We ran DFT (PBEsol) on CaCdF₄ (#123) and found that its transverse speed of sound in a polycrystal is 2.740 km/s and its elastic Debye temperature is 387.1 K.

We ran PET-OMat-S (machine-learned potential) on Co₃GaSc₂ (#166) (ε_[11̄00] = +0.5%, uniaxial) and found that its energy relative to the unstrained cell is 0.141 meV/atom and its uniaxial stress, positive in tension is 0.655 GPa.

We ran hybrid DFT (HSE06) on Al₅CoY (#123) (remark: without LO-TO splitting) and found that its highest zone-center phonon is 396 cm-1.

We ran hybrid DFT (HSE06) on CaScNi2As2 (P-3m1) (on the lattice of CaYNi2As2) and found that its calculated band gap is 0.00 eV.

When Be₃Se₄Zn (#215) (pressure: 5 GPa) is calculated with GFN1-xTB (tight binding), the volume is 17.6 Å³/atom.

We ran PET-OMat-S (machine-learned potential) on Cd3Zn3S4Te2 (P3m1) (remark: without LO-TO splitting) and found that its highest zone-center phonon is 305 cm-1.

We ran MACE-MPA-0 (machine-learned potential) on LaAgOSe (P4/nmm) (+1% uniaxial strain along [001]) (remark: without LO-TO splitting) and found that its highest zone-center phonon is 424 cm-1.

We ran MACE-MPA-0 (machine-learned potential) on C₅Hf₂Si₃ (#119) and found that its elastic constant C44 is 37.09 GPa, its Poisson's ratio (Hill average) is 0.381, its longitudinal speed of sound in a polycrystal is 5.999 km/s, its transverse speed of sound in a polycrystal is 2.634 km/s and its elastic Debye temperature is 381.5 K.

We ran DFT (PBEsol) on Cu₂Sc₃Zr (#123) and found that its density of states within about 0.4 eV of the Fermi level is 0.989 states/eV per atom and its highest zone-centre vibration of the computed cell is 243.3 cm⁻¹.

We ran DFT (PBEsol) on Na2InNbO4 (I-42m) (remark: without LO-TO splitting) and found that its highest zone-center phonon is 790 cm-1.

When CuSn4 (Ccce) (-1% uniaxial strain along [010]) is calculated with HISS, the density of states within about 0.2 eV of the Fermi level is 0.358 states/eV per atom and the uniaxial stress, positive in tension is -0.930 GPa.

When OBr2 (I41/amd) is calculated with rVV10, the volume is 22.8 Å³/atom.

When PtRhRuW (#47) is calculated with DFT (LDA), the volume is 13.9 Å³/atom.

We ran DFT (LDA) on AuCaGa₂Pd (#119) and found that its volume is 18.5 Å³/atom.

We ran EAM (force field) on MoPt3Cu2 (P4/mmm) and found that its elastic constant C44 is 74.28 GPa, its Poisson's ratio (Hill average) is 0.386, its longitudinal speed of sound in a polycrystal is 3.996 km/s, its transverse speed of sound in a polycrystal is 1.724 km/s and its elastic Debye temperature is 241.7 K.

We ran DFT (PBEsol) on InRb₂Sr (#123) and found that its volume is 52.5 Å³/atom.